Calculated properties

- HfO2, P migration by the interstitial mechanism, monoclinic, charge +5: RPA+ on r2SCAN's orbitals (remark: this method missed its lab check) migration barrier (within the (1 0 0) plane) 2.48 eV
- β-silicon nitride, interstitial helium diffusion, q = 0: CCSD(T) embedded in RPA+ (remark: In this method r2SCAN's two structures are level within 0.03 eV, so they probably aren't its own minimum and saddle, and its own barrier may be higher; this method missed its lab check) migration barrier (along [0 0 1]) 0.00 eV